Simulation summary

Ga5In2P3As4 in #160; LDA; volume per atom 22.6 Å^3/atom
HfZnAl2 in P4/mmm; LDA; volume per atom 15.8 Å^3/atom
Pd4S in #114; HSE03; volume per atom 14.8 Å^3/atom
Ni2BaGe2O7 in #139; PBEsol (remark: not the ground state); volume per atom 10.6 Å^3/atom
cubic antiperovskite Mg3NP; r²SCAN; volume per atom 14.3 Å^3/atom
CdZn2BeSeTe3 in #6, at 4 GPa; HSE12; volume per atom 25.3 Å^3/atom
CdSiN2 in #122; MACE-MPA-0+D3(BJ) (machine-learned potential); volume per atom 11.8 Å^3/atom
MgBa3O in #221, -1% biaxial strain in the (001) plane; PBEsol; volume per atom 33.0 Å^3/atom
Zn4BeSe5 in #82; r²SCAN; volume per atom 21.5 Å^3/atom
Cu4IrRh in #123; r2SCAN+SOC; volume per atom 12.4 Å^3/atom
GaPtZrLi in #216; BLYP; volume per atom 16.7 Å^3/atom
Y3Ru2Au in P4/mmm; r2SCAN+rVV10; volume per atom 20.4 Å^3/atom
RhIr3Fe2Ta2 in #69; MACE-MPA-0 (machine-learned potential); volume per atom 14.4 Å^3/atom
TaCsO3 in #65; HSE06; volume per atom 14.8 Å^3/atom
TiV2Ga3 in Cmmm; PBEsol; volume per atom 14.0 Å^3/atom
CuZnPt2Ba4Sb4 in #44, -3% uniaxial strain along [001]; BEEF-vdW; volume per atom 30.7 Å^3/atom